DFT results

amorphous Si₃N₄ surface with 4.3 NH₂ nm⁻² and 4.3 NH nm⁻², reaction [C6H5O]* + MoCl5 → Cl* + [C6H5O]MoCl4 at a full inhibitor layer of phenol (bound by phenol → C6H5O* + H*; 1.7 per nm²), supercell area 1.16 nm², p_gas = 10 Pa
functional: transition-state theory on optB88-vdW//r2SCAN+rVV10
remark: not checked against measurements; from a constrained structure, not a true saddle; its edge-sharing tetrahedra may be unusually reactive; one patch of a glass that a learned potential made; the slab has a lower form; with estimated vibrations
decadic logarithm of the rate coefficient in s⁻¹ for reaction out of the adsorbed state at 400 °C: -1.9

H/Si₀.₅Ge₀.₅(100)-(2×1) (two H per dimer, one on each atom), reaction MoF6 → MoF5* + F* (opening one of the surface's Si-Ge bonds), supercell area 1.22 nm², p_gas = 10 Pa
functional: transition-state theory on HSE06-D3(BJ)//r2SCAN+rVV10
remark: r2SCAN+rVV10 missed its lab check on sticking probabilities; a spin crossing wasn't calculated; an electron probably moves on adsorption; from a constrained structure, not a true saddle; its electronic state is in doubt; one random arrangement of the alloy; the path was followed in a higher electronic state; with estimated vibrations
decadic logarithm of the rate coefficient in s⁻¹ for reaction out of the adsorbed state at 250 °C: 6.7

a-HfO₂ with an OH site density of 6.7 sites/nm², reaction O-[C3H9Si]* + HfCp(OMe)3 → O-Hf(C5H5)(OMe)2* + [C3H9Si]OMe (HfCp(OMe)3 = (cyclopentadienyl)trimethoxohafnium) at a full inhibitor layer of (dimethylamino)trimethylsilane (bound by SiMe3(NMe2) + H* → SiC3H9* + C2H7N; 2.5 per nm²), supercell area 1.19 nm², p_gas = 10 Pa
functional: transition-state theory on ωB97M-V//r2SCAN+rVV10
remark: not checked against measurements; from a constrained structure, not a true saddle; one patch of a glass that a learned potential made; with estimated vibrations
decadic logarithm of the rate coefficient in s⁻¹ for reaction out of the adsorbed state at 250 °C: -3.1

bare W(110), reaction MoO2Cl2 → MoOCl2* + O* at a full inhibitor layer of ethanol (bound by EtOH → C2H5O* + ½ H2; 6.7 per nm²), less one molecule per cell,, 1.48 nm² cell, gas at 10 Pa
functional: transition-state theory on optB88-vdW//r2SCAN+rVV10
remark: not checked against measurements; from a constrained structure, not a true saddle; the adsorbed precursor is ionized, so this holds only at about one per cell; the reference layer relaxed to a lower form; the top may be a constrained point on the way into the layer; the top of the way in, as none of the reaction's own was located; with estimated vibrations
decadic logarithm of the rate coefficient in s⁻¹ for reaction out of the adsorbed state at 400 °C: 12.2

a-SiO₂ with an OH site density of 4.1 sites/nm², reaction O-[C10H23Si]* + MoO2Cl2 → O-MoOCl2(O[C10H23Si])* at a full inhibitor layer of (dimethylamino)dimethyl(octyl)silane (bound by SiMe2(nOct)(NMe2) + H* → SiC10H23* + C2H7N; 2.8 per nm²), supercell area 1.45 nm², p_gas = 10 Pa
functional: transition-state theory on rev-vdW-DF2//r2SCAN+rVV10
remark: not checked against measurements; an unconfirmed saddle; one patch of a glass that a learned potential made; the slab has a lower form; with estimated vibrations
decadic logarithm of the rate coefficient in s⁻¹ for reaction out of the adsorbed state at 400 °C: -3.9

model native oxide of W (amorphous WO₃, 4.1 OH per nm²) bearing O-MoO₂Br* from O-H* + MoO₂Br₂ → O-MoO₂Br* + HBr, reaction MoO2Br* + H2 → (MoO2Br·H2)* (with its H-H bond parted), supercell area 1.46 nm², p_gas = 10 Pa
functional: transition-state theory on optB88-vdW//r2SCAN+rVV10
remark: not checked against measurements; a spin crossing wasn't calculated; one patch of a glass that a learned potential made; the path was followed in a higher electronic state; with estimated vibrations
decadic logarithm of the rate coefficient in s⁻¹ for reaction out of the adsorbed state at 250 °C: -7.3

clean Ru(0001) surface, reaction HfCp(NMe2)3 → Hf(C5H5)(NMe2)2* + NMe2* (HfCp(NMe2)3 = (cyclopentadienyl)tris(dimethylamido)hafnium) at a full inhibitor layer of (dimethylamino)trimethylsilane (bound by SiMe3(NMe2) → SiC5H14N* + ½ H2; 1.9 per nm²), supercell area 1.57 nm², p_gas = 10 Pa
functional: transition-state theory on optB88-vdW//r2SCAN+rVV10
remark: not checked against measurements; from a constrained structure, not a true saddle; the inhibitors move aside, over an unknown barrier; with estimated vibrations
decadic logarithm of the rate coefficient in s⁻¹ for reaction out of the adsorbed state at 250 °C: -12.5

bare Mo(110), reaction AlCl3 → AlCl2* + Cl* at a full inhibitor layer of aniline (bound by aniline → C6H6N* + ½ H2; 2.6 per nm²), 1.54 nm² cell, gas at 10 Pa
functional: transition-state theory on rev-vdW-DF2//r2SCAN+rVV10
remark: not checked against measurements; the inhibitors move aside, over an unknown barrier; with estimated vibrations
decadic logarithm of the rate coefficient in s⁻¹ for reaction out of the adsorbed state at 250 °C: -6.8